Simulation summary

CaS(100) [Fm3̄m] with a CuAl(001) [C2/m] overlayer was studied in r2SCAN+rVV10 with HSE06 band edges (remark: this method failed a lab check: a barrier's change between two metals on one substrate), where its electron barrier equals 0.821 eV and its hole barrier equals 2.57 eV. HoN(100) [Fm3̄m] on top of MnF₂(110) [P4₂/mnm] was studied in r2SCAN+rVV10, where its work of separation equals 0.695 J/m², its shortest distance across equals 2.34 Å and its interface dipole equals -0.0536 eV. In₄ClF₃ (space group R3) was studied in r2SCAN+rVV10, where its density equals 5.01 g/cm³ and its cohesive energy equals 3.39 eV/atom. GaN(112̄0) [P6₃mc] with a Rh(100) [Fm3̄m] overlayer was studied in r2SCAN+rVV10 with HSE06 band edges (remark: this method failed a lab check: a barrier's change between two metals on one substrate), where its electron barrier equals 1.48 eV and its hole barrier equals 1.72 eV. Ba on BP(001) was studied in r2SCAN with HSE06 band edges (remark: this method failed a lab check: a barrier's change between two contacts on one III–V crystal; this method failed a lab check: a barrier's change between two nitrides or other such compounds on Si or Ge), where its electron barrier equals 1.16 eV and its hole barrier equals 0.788 eV. single-layer SnS in contact with TaSe₂ was studied in r2SCAN+rVV10 with HSE06 band edges (remark: this method failed a lab check: a barrier's change between two contacts, against spectra), where its electron barrier equals 1.88 eV and its hole barrier equals 0.259 eV. Within r2SCAN+rVV10, Ti₅Al₂C₃(0001) [R3̄m] on top of BaMg₂As₂(0001) [P3̄m1] (remark: this method failed a lab check: work of separation) is found to have a work of separation of 2.01 J/m². Fm-3m Al(111) on P-421c Pd4S(110) was studied in r2SCAN+rVV10, where its work of separation equals 4.32 J/m², its shortest distance across equals 2.45 Å and its contact potential equals -0.664 eV. Within r2SCAN+rVV10, Fm-3m CaF2(111) on C2221 Y3TaO7(110) is found to have a work of separation of 1.46 J/m², a shortest distance across of 2.27 Å and an interface dipole of -0.119 eV. HfTi₂Ta₃ (space group P3m1) was studied in r2SCAN, where its bulk modulus equals 125 GPa. the junction between In₀.₃₁₂₅Ga₀.₆₈₇₅As₀.₁₈₇₅Sb₀.₈₁₂₅ and In₀.₃₇₅Al₀.₆₂₅As₀.₃₇₅Sb₀.₆₂₅, pseudomorphic on GaSb(001) was studied in HSE06 + SOC, where its electron barrier from the first layer into the second equals 0.495 eV, its hole barrier from the first layer into the second equals 0.405 eV, its computed first layer's gap equals 0.292 eV and its computed second layer's gap equals 1.19 eV. Within a dielectric-dependent hybrid + SOC, the junction between SrZrO₃ and AgNbO₃, pseudomorphic on PrScO₃(001) is found to have a hole barrier from the first layer into the second of -1.35 eV, a computed first layer's gap of 5.88 eV and a computed second layer's gap of 2.21 eV.